* SrMoO4 (space group F-43m): HSE06 calculated minimum direct band gap 6.11 eV
* AsClF6 (space group P1): r2SCAN+D4 calculated minimum direct band gap 3.10 eV
* K2NiF4-type K2FeF4: HSE06 calculated minimum direct band gap 3.52 eV, theoretical density 3.06 g/cm³
* rhombohedral NaLi2N (space group #166): HSE06 calculated minimum direct band gap 0.50 eV